DFT results

With PBEsol, we obtain for the (11-20) surface of ScPtNiGa (P-6m2) (8.3 Å film) a surface energy of 1.69 J/m².
Calculations on trigonal AsHfSbZr (P3̄m1) with PBEsol yield a density of states within about 0.2 eV of the Fermi level of 0.250 states/eV per atom, a shear modulus (Hill average) of 62.65 GPa, a Young's modulus (Hill average) of 160.1 GPa, an elastic constant C11 of 167.0 GPa, an elastic constant C12 of 84.67 GPa and an elastic constant C13 of 98.25 GPa.
With BEEF-vdW, we obtain for the (10-10) surface of MgCuP (P-62m) (21.7 Å film) (remark: doubtful) a density of states within about 0.2 eV of the Fermi level of 0.099 states/eV per atom.
Calculations on the orthorhombic FeIr₂Rh (110) surface (Pmm2) (4.3 Å film) with r2SCAN (remark: not the ground state) yield a work function of 5.21 eV.
With r²SCAN+D3(BJ)-ATM, we obtain for the Ge_Tl defect in rhombohedral F₆GaTl (R3̄) (1 in 4) (remark: doubtful) a net spin moment of the cell of 0.407 μB and a largest spin moment on one atom of 0.035 μB.
Calculations on Ge substituting for Ga (site 3 of 5) in InGa5As4Sb2 (Pmm2) (1 in 10) with PBEsol yield a substitution energy of 1.04 eV.
Calculations on monoclinic As₂Ba₃Ir₃NiRu₂Sb₄ (C2) with HSE06 yield a density of states within about 0.4 eV of the Fermi level of 0.445 states/eV per atom.
Calculations on Mg substituting for Cr in NiCr2Te4 (I41/amd) (1 in 8) with PBEsol yield a density of states within about 0.4 eV of the Fermi level of 0.579 states/eV per atom, a spin polarisation near the Fermi level of 21.44 %, a net spin moment of the cell of 16.55 μB and a largest spin moment on one atom of 2.820 μB.
Calculations on hexagonal GePdTi (P6̄2m) with PBEsol yield a density of states within about 0.4 eV of the Fermi level of 0.639 states/eV per atom.
Calculations on the (100) surface of Sr2Pt2In (C2/c) (5.0 Å film) with r2SCAN (remark: doubtful) yield a density of states within about 0.2 eV of the Fermi level of 0.565 states/eV per atom.
Calculations on trigonal GeInTe₃ (P3̄1m) with r²SCAN+D3(BJ) yield a volume of 31.9 Å³ per atom.
Calculations on BaSr8MgLa2 (Imm2) with SevenNet-l3i5 (machine-learned potential) yield a formation energy of 0.10 eV per atom.
Calculations on Ti3VO8 (C222) with AM05 (remark: doubtful: it includes the strain energy of another functional's geometry) yield a formation energy of -3.00 eV per atom.
Calculations on the C_N defect (site 2 of 4) in hexagonal HfN₈Zr₇ (P6̄m2) (12.5% C) with BLYP yield a density of states within about 0.4 eV of the Fermi level of 0.272 states/eV per atom.
With PBEsol, we obtain for the Si_Ga defect in tetragonal Ga₄InSb₅ (I4̄) (1 in 12) a computed gap between filled and empty levels of 0.000 eV.
Calculations on the tetragonal Ga₂MgSrZn (100) surface (I4̄m2) (4.4 Å film) with HSE06 (remark: doubtful) yield a work function of 2.94 eV.
Calculations on the monoclinic AlCo₂NiPt₂ (010) surface (C2/m) (7.4 Å film) with r²SCAN+rVV10 yield a work function of 4.91 eV.
Calculations on the orthorhombic CTeY₃ (110) surface (Cmcm) (14.6 Å film) with HSE06 yield a work function of 2.93 eV.
With HSE06, we obtain for the trigonal MgPb₂S₂Se (101̄0) surface (P3̄m1) (14.0 Å film) an electron affinity of 3.79 eV.
With r²SCAN-L, we obtain for tetragonal PdTa (P4/mmm) a computed band gap of 0.00 eV.
Calculations on orthorhombic AuCZr₃ (Cmcm) with r2SCAN yield a formation energy of -0.79 eV per atom.
Calculations on the V_Pd[0] defect in tetragonal AgPdY₂ (P4/mmm) (32-atom cell) with PBEsol yield a density of states within about 0.4 eV of the Fermi level of 0.778 states/eV per atom.
With AM05, we obtain for tetragonal MnNi₆Ta (P4/mmm) (remark: doubtful: it includes the strain energy of another functional's geometry) a formation energy of -0.23 eV per atom.
With HSE06, we obtain for the Cl_O defect (site 1 of 3) in orthorhombic La₄Ni₃O₈ (Fmmm) (1 in 16) a density of states within about 0.4 eV of the Fermi level of 0.038 states/eV per atom, a spin polarisation near the Fermi level of 93.54 % and a largest spin moment on one atom of 0.901 μB.